Crystal	Symmetry	Case	Functional	Remark	Isotropic ¹⁹³Ir hyperfine coupling a [MHz]
alpha-Al2O3	-	interstitial Ir atom (Ir_i), charge 0, spin 1/2, about C1 symmetry, nucleus: Ir with 5 O at 2.01 to 2.48 Å and 1 Al at 2.18 Å, part of the defect and with the most spin	PBEsol on HSE06 geometries	transition-metal guests' couplings missed their lab check; this charge is never the stable one; much of the isotropic part may be the PAW potential's error; the PAW potential made test molecules' isotropic parts too large; the orbital term is left out, and may be large; the isotropic part lacks core polarization	-125
rutile SnO2	P42/mnm	Ir on Sn's site, charge +1, spin 1, about D2h symmetry, nucleus: Ir with 6 O at 1.94 to 1.97 Å, part of the defect and with the most spin	PBEsol on HSE06 geometries	transition-metal guests' couplings missed their lab check; much of the isotropic part may be the PAW potential's error; the PAW potential made test molecules' isotropic parts too large; the orbital term is left out, and may be large; the isotropic part lacks core polarization	-50.6